Task: estimate the transition-state theory on rev-vdW-DF2//r²SCAN+rVV10 (no better than guessing on published processes) result for the initial uptake of HfI4 after the inhibitor 3-hexyne (100 Pa; a layer with a one-molecule gap in each cell wherever it stays) on bare Cu(111) as against amorphous SiO₂ with 4.1 × 10¹⁴ OH/cm² (precursor pressure of 10 Pa) (remark: this method missed its lab check on sticking probabilities; first steps on ideal surfaces, not a film's selectivity; one patch of a glass that a learned potential made; the reference surface relaxed to a lower form; the slab has a lower form; this approach missed its lab check on selectivity; uptake on Cu(111) may be too high).
Answer: log10 uptake rate on Cu(111) minus log10 uptake rate on SiO₂ at 150 °C 0.0, log10 uptake rate on Cu(111) minus log10 uptake rate on SiO₂ at 250 °C 0.0 and log10 uptake rate on Cu(111) minus log10 uptake rate on SiO₂ at 350 °C -0.8